r2SCAN+rVV10 run on trigonal Mo2Se3S (P3m1) finished: K/μ = 1.45, longitudinal sound velocity = 3.97 km/s, transverse sound velocity = 2.38 km/s, mean sound velocity v_m = 2.63 km/s, T_D = 289 K, minimum lattice thermal conductivity κ_min = 0.66 W m⁻¹ K⁻¹